Simulation summary

rhombohedral In25Tl2Pd18 in R3m, no. 160, long dopant–dopant distance by PBEsol → electronic density of states near the Fermi level (within about 0.4 eV) 0.275 states/eV per atom, energy change ΔE on forming the pair from isolated defects 0.007 eV
MgRh2 in Fd-3m, In substituting for Mg, 1 in 8 by r2SCAN → electronic density of states near the Fermi level (within about 0.4 eV) 0.893 states/eV per atom
Hf3TiZn in Cmcm by PBEsol (remark: doubtful: it relaxed to a cell whose proportions differ from the given one's by over 8%) → electronic density of states near the Fermi level (within about 0.4 eV) 1.090 states/eV per atom, ΔH_mix relative to Ti4Zn (I4/mmm) and Hf4Zn (I4/mmm) 19.20 meV/atom
cubic GaCuPdHf in F-43m, no. 216 by LDA → electronic density of states near the Fermi level (within about 0.4 eV) 0.381 states/eV per atom